Computed values

ScSb15O24 (Pm); DD-r²SCANH with spin-orbit coupling; computed band gap: 3.98 eV
Sr7Mn4InSb4O24 (#1); HSE06 hybrid DFT; computed band gap: 0.95 eV
Mg2HgCdSe4 (I-42m); G0W0 with spin-orbit coupling; computed band gap: 2.28 eV
Ag2CdSnSe4 (#82); r²SCAN+rVV10; computed band gap: 0.31 eV
K2CdSiS4 (#5); HSE06 hybrid DFT; computed band gap: 3.84 eV
AgIn4GaSe8 (P-42m); r²SCAN+rVV10; computed band gap: 0.71 eV
ThSc2 (#63); r2SCAN meta-GGA; computed band gap: 0.00 eV
BaCoO2 (#152); HSE06 hybrid DFT; computed band gap: 2.80 eV